DFT results

- monoclinic Co<sub>8</sub>Pt<sub>3</sub> (C2/m, no. 12): r²SCAN mean atomic volume 12 Å^3/atom